First-principles data

compound & symmetry & system & method & lowest ω$_{opt}$(Γ) (< 0 if imaginary) [1/cm] \\
\hline
Au$_{2}$AgNiIn$_{2}$ & C2 & +3% biaxial strain in the (010) plane, other dimensions held & r2SCAN meta-GGA & 34.11 \\